Calculations on Pr3Si2O8Cl [C2/c, no. 15] with r²SCAN (remark: 4f levels left out) yield a calculated smallest direct gap of 5.74 eV. Calculations on C14H12N2O5S [P21] with HSE06 yield a calculated smallest direct gap of 3.34 eV and a calculated band gap with SOC of 3.34 eV. Calculations on BaYFe4O7 [C2] with HSE06 yield a calculated smallest direct gap of 2.07 eV. With HSE06, we obtain for K2SrNpSe4 [P2/m, no. 10] a calculated smallest direct gap of 2.16 eV. With HSE06, we obtain for BiCoO(AsO4) [P-1] a calculated smallest direct gap of 4.10 eV and a calculated band gap with SOC of 3.80 eV. With HSE06, we obtain for K2TlAlF6 [R-3, no. 148] a calculated smallest direct gap of 6.36 eV, a calculated band gap with SOC of 6.03 eV and a calculated direct band gap with SOC of 6.09 eV. With r²SCAN+rVV10, we obtain for C15H12O5 [P-1] a calculated smallest direct gap of 2.57 eV. With r²SCAN+rVV10, we obtain for InSnAsSe [P3m1, no. 156] a calculated smallest direct gap of 0.46 eV and a calculated band gap with SOC of 0.29 eV. With HSE06, we obtain for CsLiBeH4 [P21/m, no. 11] a calculated smallest direct gap of 5.49 eV and a calculated band gap with SOC of 5.24 eV. With HSE06, we obtain for ZnTiAs2O6 [Pm] a calculated smallest direct gap of 4.21 eV and a calculated band gap with SOC of 4.06 eV. With HSE06, we obtain for LiAlSeS [Cc, no. 9] a calculated smallest direct gap of 4.17 eV and a calculated band gap with SOC of 4.15 eV. Calculations on Tl2CeP2S7 [P21/c, no. 14] with HSE06 yield a calculated smallest direct gap of 3.13 eV. Calculations on SnSbF5 [Pbcm, no. 57] with r²SCAN+rVV10 yield a calculated smallest direct gap of 4.52 eV and a calculated band gap with SOC of 4.49 eV. With HSE06, we obtain for PtH2Br4 [P-1, no. 2] a calculated smallest direct gap of 2.91 eV, a calculated band gap with SOC of 2.64 eV and a calculated direct band gap with SOC of 2.81 eV. With HSE06, we obtain for KInGe2O6 [C2/c] a calculated smallest direct gap of 4.46 eV and a calculated band gap with SOC of 4.36 eV. Calculations on FeAsO4 [Pmn21] with HSE06 yield a calculated smallest direct gap of 3.69 eV. Calculations on InTeF [P21/m, no. 11] with HSE06 yield a calculated smallest direct gap of 1.72 eV, a calculated band gap with SOC of 1.58 eV and a calculated direct band gap with SOC of 1.65 eV. With r²SCAN, we obtain for GdYCu2O2S2 [P4mm] a calculated smallest direct gap of 1.97 eV. Calculations on Ca2Al2O5 [Fmmm, no. 69] with HSE06 yield a calculated smallest direct gap of 5.16 eV and a calculated band gap with SOC of 5.16 eV. With r²SCAN+rVV10, we obtain for C5H12N2O3 [P2/c] a calculated smallest direct gap of 6.03 eV. With HSE06, we obtain for RbUO3Br [P21/m, no. 11] a calculated smallest direct gap of 3.57 eV, a calculated band gap with SOC of 3.05 eV and a calculated direct band gap with SOC of 3.05 eV. Calculations on TaP4S6Cl5 [P-1] with HSE06 yield a calculated smallest direct gap of 3.02 eV, a calculated band gap with SOC of 2.93 eV and a calculated direct band gap with SOC of 2.96 eV. Calculations on ordered InBr0.8Cl0.2 [R-3m, no. 166] with HSE06 yield a calculated smallest direct gap of 1.58 eV and a calculated band gap with SOC of 1.53 eV. With HSE06, we obtain for CsLuPo2 [R-3m, no. 166] a calculated smallest direct gap of 1.98 eV, a calculated band gap with SOC of 0.78 eV and a calculated direct band gap with SOC of 1.06 eV.